[r²SCAN with HSE06 band edges] VN/AlN(0001) interface (remark: this method failed its lab check): n-type barrier height = 1.94 eV, p-type barrier height = 3.67 eV
[r²SCAN+rVV10 with HSE06 band edges] GaAs(110) [F-43m] with a Ge(110) [Fd-3m] overlayer: barrier height for holes going from Ge to GaAs = 0.59 eV [experimental value: the interface of Ge with GaAs: valence band offset = 0.5 eV (in size, (111) face, GaAs 2x2 starting surface)]
[r²SCAN+rVV10] R32 Ni3Se2(01-12) on R-3m GeSb2Te4(0001): closest atomic contact across the interface = 3.30 Å, interface dipole (ID) = 0.21 eV
[r²SCAN] TiSi(111)/Si(001) interface with N substituted for Si, 1.12·10¹⁴ at./cm² (remark: another sort of site lies lower; an idealized interface; this method failed its lab check): total energy with the impurity replacing Si in the interior of Si minus that with it at the main interface site = 2.32 eV, relative energy of an interstitial in bulk silicon (main interface site as zero) = 2.25 eV, energy change on moving the dopant from the main interface site to the Si lattice site in the seventh atomic layer on the Si side = 2.20 eV, E(Si site, 3rd atomic layer of Si) − E(main interface site) = 1.43 eV, ΔE vs. main interface site (Si site, atomic layer 1 of Si) = 0.00 eV, relative energy of the interface interstitial (main interface site as zero) = -0.19 eV
[r²SCAN+rVV10] SrY2O4(100) [Pnma]/WSe2(0001) [P6_3/mmc] interface: work of separation = 0.39 J/m^2, closest atomic contact across the interface = 3.24 Å, interface dipole (ID) = -0.37 eV
[HSE] P in place of Ge or Si at the interface of C49-TiSi2(010) on Si0.5Ge0.5(001), 1.62×10¹⁴ per cm² (remark: an idealized interface; the same calculation in r2SCAN failed its lab check): site energy when replacing germanium in the interior of Si0.5Ge0.5, with the main interface site taken as zero = 1.81 eV, energy relative to the main interface site (Si site, third atomic layer of Si0.5Ge0.5) = 1.20 eV, E(X_Si, first atomic layer of C49-TiSi2) − E(X, main interface site) = 0.00 eV, substitutional impurity energy on the Si site in bulk C49-TiSi2, relative to the main interface site = 1.08 eV
[r²SCAN+rVV10 with dielectric-dependent hybrid r²SCAN band edges] ZnGeAs2(110) [I-42d] with an AlAs(110) [F-43m] overlayer (remark: not checked against measurements): barrier height for holes going from AlAs to ZnGeAs2 = -0.76 eV, barrier height for electrons going from ZnGeAs2 to AlAs = 0.51 eV
[r²SCAN+rVV10] In(110) [I4/mmm]/MgGeAs2(110) [I-42d] interface: closest atomic contact across the interface = 2.62 Å, interface dipole (ID) = -0.44 eV
[HSE06 + spin-orbit coupling] interface of InxGa1−xP (x = 0.4375) with InxGa1−xAs (x = 0.0625) on a (001) GaAs substrate: barrier height for electrons going from In0.4375Ga0.5625P to In0.0625Ga0.9375As = -0.271 eV, barrier height for holes going from In0.4375Ga0.5625P to In0.0625Ga0.9375As = -0.493 eV, calculated energy gap of In0.4375Ga0.5625P = 1.955 eV, calculated energy gap of In0.0625Ga0.9375As = 1.191 eV
[r²SCAN+rVV10 with HSE06 band edges] Pnma TiSi(210) on I4/mmm Ca4P2O(001) (remark: this method failed a lab check: a barrier's change between two metals on one substrate): n-type barrier height = 0.54 eV, p-type barrier height = 1.49 eV
[r²SCAN+rVV10] TiAl(001) [P4/mmm]/YSi2(001) [I4_1/amd] interface: work of separation = 4.79 J/m^2, closest atomic contact across the interface = 2.58 Å, Φ(TiAl) − Φ(YSi2) = 0.24 eV
[r²SCAN+rVV10] TaSi2(10-10) [P6_422]/Cu2ZnGeS4(110) [I-42m] interface: closest atomic contact across the interface = 2.33 Å, interface dipole (ID) = -1.07 eV
[r²SCAN+rVV10] HfSiO4(101) [I4_1/amd]/Ir(100) [Fm-3m] interface (remark: this method missed its lab check): film material's bulk static relative permittivity normal to the interface = 11.4, electronic contribution to the film material's bulk dielectric constant along the normal = 3.77
[r²SCAN+rVV10 with HSE06 band edges] AlF3(10-14) [R-3c] with a Ca3GeO(100) [Imma] overlayer: barrier height for holes going from Ca3GeO to AlF3 = 8.75 eV, barrier height for electrons going from AlF3 to Ca3GeO = -1.39 eV
[r²SCAN] substitutional As at the Al(001)/Si(001) interface, on the Si site, 1.69·10¹⁴ at./cm² (remark: a lone dopant may differ; an idealized interface; this method failed its lab check): electron barrier height = 0.53 eV, p-type Schottky barrier height = 0.25 eV
[r²SCAN+rVV10] La(100) [Fm-3m]/Sr3Ti2O7(001) [I4/mmm] interface (remark: this method failed a lab check: work of separation): work of separation = 1.65 J/m^2
[r²SCAN+rVV10] Tl(0001)/In2O3(110) (bixbyite type): vertical distance across the interface = 2.39 Å
[HSE] AlGaAs2(100) [P-4m2] [zincblende (110)] with a Si(110) [Fd-3m] overlayer, lattice match 2 (remark: not checked against measurements): barrier height for holes going from Si to AlGaAs2 = 0.08 eV, barrier height for electrons going from AlGaAs2 to Si = -0.55 eV
[r²SCAN] crystalline V on amorphous ZrO2 with 2 O/nm² between them (remark: a learned potential made the glass; this method failed its lab check): eWF = 3.592 eV
[r²SCAN+rVV10] Pb(111) on La2O3(0001) (A-type sesquioxide structure) (remark: this method failed a lab check: a work of adhesion's change between two substrates): work of separation = 0.45 J/m^2, min(W_sep, 2γ_metal) = 0.45 J/m^2, Young–Dupré contact angle = 92 deg
[r²SCAN+rVV10] CaCO3(10-14) [R-3c]/GaPO4(0001) [P3_121] interface: closest atomic contact across the interface = 1.81 Å, interface dipole (ID) = -1.49 eV
[r²SCAN+rVV10 with HSE06 band edges] ScPO4(110) [I4_1/amd] with a NaBiO3(0001) [R-3] overlayer: barrier height for holes going from NaBiO3 to ScPO4 = 1.49 eV, barrier height for electrons going from ScPO4 to NaBiO3 = -2.58 eV
[r²SCAN] Ti in place of Ni at the interface of NiSi2(111) on Si(111), type B, 1.95×10¹⁴ per cm² (remark: another sort of site lies lower; an idealized interface; this method failed its lab check): energy of segregation to the interface from within NiSi2 = -0.18 eV, change in n-type Schottky barrier height (doped − undoped) = -0.57 eV
[r²SCAN+rVV10] C(0001) [P6_3/mmc]/Te(10-10) [P3_121] interface (remark: this method failed a lab check: work of separation): work of separation = 0.25 J/m^2